First-principles data

When the gas-phase reaction CH3C(CH3)NH → CH3CNH + CH3 is calculated with CCSD(T)//PBE0-D3(BJ), the reaction enthalpy at 298 K is 368.7 kJ/mol.

When dissociative electron capture by gaseous BrCN to give CBr⁻ and atomic nitrogen (parent molecule: cyanogen bromide) is calculated with PBE0-D3(BJ)//ωB97X-D3(BJ) (remark: not checked against measurements), the thermochemical threshold energy at 0 K is 6.46 eV.

We ran r2SCAN+rVV10//rev-vdW-DF2 on the reaction Cu(acac)2* → Cu(acac)* + acac* on Al-terminated θ-CuAl2(001) precovered with 1.1 acac per nm² (1.83 nm² cell, acac: acetylacetonate) (remark: the same calculation in rev-vdW-DF2 missed its lab check on clean surfaces' barriers; it may split as it lands; the barrier may be far too high, as the path may not begin at the reactant's lowest pose; the surface itself rearranges) and found that its activation barrier from the adsorbed reactant is 1.43 eV.

We ran RPBE//rev-vdW-DF2 on the surface reaction H$_{2}$(ad) → 2 H(ad) on Mo(110) with coadsorbed cyclopentadienyl at 2.3 nm⁻² (surface cell area 1.75 nm²) (remark: an adsorbed state may be short-lived) and found that its activation barrier from the adsorbed reactant is 0.03 eV.

When the aqueous cleavage of the Ge-Si bond of Ge(SiH3)(OH)2-SiH3 (a cluster model of SiGe) by HF with acetic acid (3 further explicit waters, etchant at 1 mol/L, its parts already together, associative path) is calculated with LC-ωPBE-D3(BJ)/SMD//B3LYP-D4 (remark: this method missed its lab check; the change with temperature is unreliable; ωB97M-V's barriers for Ge and SiGe are far above those from measured etch rates), the log10 of the Eyring rate per bond in s⁻¹ (80 °C, 1 mol/L of preassociated etchant) is -10.9.

When an O atom (bonded to 2 In and 1 Zn at 1.92 to 2.14 Å) in amorphous In-Zn oxide (In:Zn = 1:1) (defect-free, quenched sample 1) is calculated with DFT-r2SCAN (remark: such values missed their lab check; a learned potential made the glass), the quadrupole coupling C_Q of ¹⁷O is 4.48 MHz and the field-gradient asymmetry η is 0.72.

When the gas-phase ion-pair formation e⁻ + IrO(OH) → IrO⁺ + OH⁻ + e⁻ is calculated with B2GP-PLYP-D3(BJ)//ωB97X-D3(BJ) (remark: not checked against measurements), the thermochemical threshold energy at 0 K is 12.39 eV.

When the gas-phase dissociation LuMe → Lu + CH3 is calculated with B2GP-PLYP-D3(BJ)//ωB97X-D3(BJ) (remark: not checked against measurements; an atom's spin-orbit lowering may be too small), the bond dissociation energy at 0 K is 3.21 eV.

We ran ωB97M-V/SMD//B3LYP-D4 with no outer waters on the aqueous conversion of [Ru(C2H3O3)(H2O)4]²⁺ (octahedral, doublet, ligand bound by 1 alcohol OH and 1 carboxyl O, protonated at coordinated alcohol O) to [Ru(C2H4O3)(OH)(H2O)4]²⁺ (octahedral, doublet, ligand bound by 1 carboxyl O, protonated at alcohol O and carboxyl O) (balanced by liquid water; ligand, in any protonation state: glycolate) (remark: not checked against measurements) and found that its standard Gibbs energy change at 25 °C is 27.5 kJ/mol.

When the etch step (*Si)GeH(OH)2 + HF(g) + H2O(g) → *SiH + GeHF(OH)2(g) + H2O(g) (HF breaking the last Ge-Si back bond, with H2O as the proton's relay) on Si(111), with one H on each top Si atom (1.15 nm² cell) is calculated with transition-state theory on r2SCAN+rVV10 (remark: this method missed its lab check on barriers), the log10 of the rate constant of crossing the barrier in s⁻¹ (from the adsorbed state, 25 °C) is -21.0, the log10 of the rate constant of crossing the barrier in s⁻¹ (from the adsorbed state, 250 °C) is -6.5 and the log10 of the rate constant of crossing the barrier in s⁻¹ (from the adsorbed state, 600 °C) is 1.3.

When a vacancy on Ga's site in beta-Ga$_{2}$O$_{3}$ (tetrahedral Ga site, q = -3, free-carrier scattering neglected, defect concentration 1 × 10²⁰ cm⁻³, lattice parameters b < c < a) is calculated with r2SCAN + T-matrix and Boltzmann transport (remark: this method missed its lab check on dopants that give free carriers; the defect's scattering is probably a little low; the change in the bonds probably reaches beyond the atoms calculated; a lower structure may have been missed; this charge state may not be the stable one), the lattice thermal conductivity at 300 K (along a) is 10.9 W/(m K), the lattice thermal conductivity at 300 K (along b) is 16.1 W/(m K) and the lattice thermal conductivity at 300 K (perpendicular to a and b) is 13.5 W/(m K).

We ran rev-vdW-DF2 on Ag_6 adsorbed on pristine β-Si$_{3}$N$_{4}$(0001) (unreacted with the surface) (remark: the same calculation in r2SCAN+rVV10 missed its lab check; the surface is metastable, as it has a lower form; the flat form isn't level) and found that its energy of the heaped or upright form less the flat-lying form is -0.07 eV.

When an oxygen interstitial in HfSi (space group Pnma) is calculated with DFT-PBEsol (remark: not checked against measurements), the formation energy relative to that of O's most stable site (extreme Hf-rich limit, where a native defect costs no energy) is 2.59 eV, the formation energy relative to that of O's most stable site (extreme Si-rich limit, where a native defect costs no energy) is 0.03 eV and the formation energy relative to that of O's most stable site (chemical potentials midway between their two extremes) is 0.69 eV.

When a single Mo adatom on W(211) is calculated with RPBE (remark: the same calculation in r2SCAN+rVV10 missed its lab check on metal adatoms), the adsorption energy from the free atom (negative if bound) is -5.333 eV.

We ran r2SCAN+rVV10//rev-vdW-DF2 on NbCp(CO)4 adsorbed on Si-terminated NbSi2(10-12) (remark: the same calculation in rev-vdW-DF2 missed its lab check; some starts fell apart, so it may be short-lived) and found that its adsorption energy (negative if bound) is -1.74 eV and its formation energy (against Nb(s), CH4(g), H2O(g) and H2(g)) is 13.01 eV.

We ran optB88-vdW//rev-vdW-DF2 on the reaction RuCl4* → RuCl3* + Cl* on Ru/Si-terminated CsCl-type RuSi(110) (remark: this method puts whole depositions too far uphill) and found that its reaction energy (each species adsorbed separately) is 0.02 eV.

We ran ωB97X-D3(BJ) on gaseous ReI (name: rhenium monoiodide) (remark: a ground state's spin is unsure) and found that its zero-point energy is 0.012 eV and its harmonic wavenumber is 190 cm-1.

When the reaction ring-C6* → chain-C6* on Al/Co-terminated CoAl(110) (chain-C6: a chain of bare carbon atoms, ring-C6: a ring of bare carbon atoms) is calculated with harmonic transition-state theory on r2SCAN+rVV10//rev-vdW-DF2 (remark: the same calculation in rev-vdW-DF2 missed its lab check on barriers; the slab's lower magnetic state isn't used), the log10 of the forward rate constant in s⁻¹ (200 °C) is 3.6, the log10 of the forward rate constant in s⁻¹ (300 °C) is 5.3, the log10 of the forward rate constant in s⁻¹ (400 °C) is 6.5 and the log10 of the backward rate constant in s⁻¹ (300 °C) is -9.8.

We ran B2GP-PLYP-D3(BJ)//ωB97X-D3(BJ) on the gas-phase dissociative ionization e⁻ + GeMe2F2 → GeMe2F + F⁺ + 2 e⁻ (remark: not checked against measurements) and found that its thermochemical threshold energy at 0 K is 23.09 eV.

When the gas-phase dissociation In(EtCp)Me2⁺ (rearranged) → InMe2 + EtCp⁺ is calculated with ωB97M-V//ωB97X-D3(BJ) (remark: not checked against measurements; a ground state's spin is unsure), the dissociation energy at 0 K is 3.35 eV.

We ran B2GP-PLYP-D3(BJ)//ωB97X-D3(BJ) on the gas-phase dissociative ionization e⁻ + CuH(vtms) → Cu(vtms) + H⁺ + 2 e⁻ (vtms: vinyltrimethylsilane) (remark: not checked against measurements) and found that its thermochemical threshold energy at 0 K is 17.13 eV.

When a surface Ir atom (bonded to 9 Ir, and to F of the adsorbate; 1.2 Å below the adsorbate-free surface's top heavy atom; one of 2 alike) beside reacted F2 (split into 2 × F (on Ir)) on 0.25 ML O(fcc)/Ir(111)-(2×2) (0.98 nm⁻² coverage) is calculated with r2SCAN on r2SCAN+rVV10 geometries (remark: other products may be lower), the Bader charge of Ir (ground state) is 0.32 e and the Bader charge of Ir (with the core hole, counting its charge) is 0.13 e.

We ran r2SCAN molecular dynamics on one impact of a neutral 5 eV H atom on amorphous SiO$_{2}$ surface with a free OH density of 1.4 nm⁻² (incident along the normal, aimed at a point 0.1 Å from the highest Si atom, on a line that passes 1.28 Å from O at the top and 1.96 Å from H 0.1 Å above the top, slab at 0 K, depths below the host's highest atom, negative above it) (remark: one trajectory, not a mean; a learned potential made the glass) and found that its depth of the projectile (at 0.3 fs) is -2.51 Å, its depth of the projectile (at 2.3 fs) is -1.88 Å, its depth of the projectile (at 4.4 fs) is -1.26 Å, its depth of the projectile (at 6.6 fs) is -0.63 Å, its depth of the projectile (at 9.4 fs) is -0.14 Å and its depth of the projectile (at 10.3 fs) is -0.19 Å.

When the gas-phase reaction cyclo[C(CH2CH3)CH2CH2CH2CH2CH] → cyclo[C(CH2CH3)CHCH2CH2CHCH] + H2 is calculated with transition-state theory on ωB97M(2)//PBE0-D3(BJ) with Lindemann falloff (remark: the same calculation in ωB97M-V missed its lab check on main-group rates), the log10 of the rate constant in s⁻¹ (300 °C, in 100 Pa of N2) is -11.2.

We ran transition-state theory on optB88-vdW//r2SCAN+rVV10 on the reaction Hf(NMe2)4 → Hf(NMe2)3* + NMe2* (Hf(NMe2)4 = tetrakis(dimethylamido)hafnium) at a full inhibitor layer of benzenethiol (bound by PhSH → C6H5* + S* + ½ H2; 1.9 per nm²) on Ru(0001) (clean surface) (supercell area 1.57 nm², p$_{gas}$ = 10 Pa) (remark: not checked against measurements; an unconfirmed saddle; the inhibitors move aside, over an unknown barrier; the product can fall back, so it assumes a further step that takes 1 s; with estimated vibrations) and found that its log10 of the net rate per site in s⁻¹, ignoring competing reactions (150 °C) is -17.2, its log10 of the net rate per site in s⁻¹, ignoring competing reactions (250 °C) is -16.3 and its log10 of the net rate per site in s⁻¹, ignoring competing reactions (350 °C) is -16.9.

We ran r2SCAN+rVV10 on Pca2₁ ZrO$_{2}$ with Si on 6.25% of cation sites, the dopants filling neighbouring cation planes one after another along b (stress-free Zr$_{30}$Si$_{2}$O$_{64}$ cell, monodomain, 1 = long axis, 3 = polarization direction with fluorite as the nonpolar reference) (remark: not checked against measurements) and found that its elastic constant C11 is 316 GPa, its elastic constant C22 is 372 GPa, its elastic constant C33 is 368 GPa, its elastic constant C23 is 134 GPa, its elastic constant C13 is 104 GPa and its elastic constant C12 is 132 GPa.

We ran r2SCAN-D4//ωB97X-D3(BJ) on the gas-phase electron-impact dissociative ionization NiO + e⁻ → O⁺ + Ni + 2e⁻ (remark: not checked against measurements; the double hybrid and the other functionals disagree; an electronic state is unsure) and found that its thermochemical threshold energy at 0 K is 17.98 eV.

When interstitial N in C (space group Fd-3m) (charge +1, C2 but nearly C2v symmetry, local vibrational mode: the 3rd highest of 3) is calculated with DFT-r2SCAN, the share of the mode's kinetic energy (on the defect's N) is 0.43, the share of the mode's kinetic energy (on a C 1.39 Å from the defect's N) is 0.29, the share of the mode's kinetic energy (on a C 1.40 Å from the defect's N) is 0.15 and the angle of the motion from a ⟨110⟩ direction (for the defect's N) is 4 degrees.

We ran B2GP-PLYP-D3(BJ)//ωB97X-D3(BJ) on gaseous HfCp2(NH2) (name: amidobis(cyclopentadienyl)hafnium) (remark: not checked against measurements) and found that its vertical ionization energy is 5.27 eV and its adiabatic ionization energy is 5.26 eV.

We ran optB88-vdW//rev-vdW-DF2 on Al(CH3)3 adsorbed on Al/Ni-terminated NiAl(110) precovered with 0.6 iPr-amd per nm² (1.64 nm² cell, iPr-amd: N,N'-diisopropylacetamidinate) (remark: the same calculation in rev-vdW-DF2 missed its lab check on clean surfaces; the clean surface's cell may differ in width) and found that its change in adsorption energy from the clean surface (positive if weaker) is -0.09 eV.

We ran HSE06 ΔSCF on r2SCAN geometries on an oxygen–zirconium divacancy in ordered Hf$_{0.5}$Zr$_{0.5}$O$_{2}$ (space group Pc) (polar orthorhombic phase, Hf and Zr in alternate (001) planes, charge -2, on the O site with 2 Zr at 2.04 to 2.16 Å and 1 Hf at 2.13 Å, atom: Hf with 6 O at 2.00 to 2.16 Å, 2.3 Å from the defect) (remark: such values missed their lab check, which had only other elements; the frozen core may make Hf's shifts 10 to 20% too large) and found that its core-level Hf 4f binding-energy shift (relative to the perfect crystal) is -0.01 eV.

We ran r2SCAN+rVV10 on the 180° wall between polar domains on the (10$\bar{1}$0) plane of wurtzite Zn$_{0.583}$Mg$_{0.417}$O (zigzag IDB* wall, 1 random configuration, cell size 216 sites) and found that its lattice constant a (of a single domain) is 3.243 Å and its lattice constant c (of a single domain) is 5.146 Å.